Computed values

formula, space group, method, result, lab value
N2SeTh2, "P-3m1, No. 164", r²SCAN, computed Eg^dir 1.88 eV, -
CuNi4Pt, "Amm2, No. 38", r²SCAN, crystal density 11.81 g cm⁻³; energy relative to competing phases 47 meV/atom; cohesive energy 4.73 eV/atom; N(EF) 0.99 per eV per atom, -
Ag2GeMo2S3, "Pm, No. 6", r2SCAN+rVV10, bulk modulus B0 101 GPa, -
manganese dioxide, "Fd-3m, No. 227", HSE, computed Eg^dir 3.70 eV; crystal density 4.49 g cm⁻³, "MnO2 (pyrolusite, P42/mnm): density 5.026 g/cm³ (given as specific gravity); MnO2 (β, P42/mnm): band gap 0.26 eV"